Computed values

According to HSE06 on r2SCAN geometries, an O atom (bonded to 2 Ga and 1 Zn; 3.14 Å from the defect) at an O vacancy holding one H (charge -1; as H on metal; the missing O was bonded to 2 Ga and 1 Zn; nearest metals Ga at 1.2 Å, Ga at 1.8 Å, Zn at 2.1 Å, Ga at 3.4 Å and Ga at 3.7 Å) in amorphous gallium zinc oxide with an atomic Ga:Zn ratio of 1:1 (remark: such values missed their lab check; a learned potential made the glass; metals trap two of the electrons) has a quadrupole coupling C_Q of ¹⁷O of 6.33 MHz.
At the LAK on r2SCAN geometries level, an O atom (bonded to 1 Ga and 2 Zn; 2.87 Å from the defect) at two interstitial H from a split H2 (charge 0; as one H on metal and a hydroxyl; the metals nearest to either H are Zn at 1.6 Å, In at 2.7 Å, In at 2.8 Å, Zn at 2.8 Å and In at 3.1 Å) in amorphous oxide with a metal composition of In:Ga:Zn = 2:1:2 (remark: such values missed their lab check; a learned potential made the glass) shows a quadrupole coupling C_Q of ¹⁷O of 4.25 MHz.
According to r2SCAN, an O atom (bonded to 1 Ga and 3 Zn; 3.41 Å from the defect) at interstitial H (charge -1; as a hydroxyl; nearest metals Zn at 2.5 Å, Ga at 2.5 Å, Zn at 2.6 Å, Ga at 2.7 Å and Zn at 2.8 Å) in amorphous oxide with a metal composition of In:Ga:Zn = 1:1:2 (remark: such values missed their lab check; a learned potential made the glass; metals trap two of the electrons, and in HSE06 such forms are almost never as stable as charge +1; includes a lasting rearrangement of the glass) has a quadrupole coupling C_Q of ¹⁷O of 3.00 MHz and a field-gradient asymmetry η of 0.81.
At the r2SCAN level, an O atom (bonded to 3 Ga; 3.64 Å from the defect) at interstitial H (charge -1; as H on metal; nearest metals Ga at 1.7 Å, Ga at 1.8 Å, Ga at 2.6 Å, Ga at 2.9 Å and Ga at 3.2 Å) in amorphous Ga2O3 (remark: such values missed their lab check; a learned potential made the glass; usually not the lowest form at this charge) shows a quadrupole coupling C_Q of ¹⁷O of 3.36 MHz and a field-gradient asymmetry η of 0.36.